Computed values

solid Dy(C12H26N5)(C5H5)2 (C12H26N5 has SMILES CC(C)N=C(N=C(N(C)C)N(C)C)[N-]C(C)C), molecular crystal, space group P-1, 2 formula units per primitive cell by rev-vdW-DF2 → mean Dy-N bond length 2.308 Å, mean Dy-C bond length 2.673 Å, shortest intermolecular H-H contact 1.99 Å, shortest intermolecular C-H contact 2.71 Å, shortest intermolecular C-C contact 3.50 Å